DFT results

At the r²SCAN level, Ra2PbTiO6 (Amm2, no. 38) shows a compression modulus of 107 GPa.
At the r2SCAN+rVV10 level, LiWAs (F-43m, no. 216) shows a compression modulus of 118 GPa.
According to r2SCAN+rVV10, Na4CdP2 (P21/m, no. 11) has a compression modulus of 32 GPa.
According to r2SCAN+rVV10, OsSiS (Pmn21, no. 31) has a compression modulus of 191 GPa.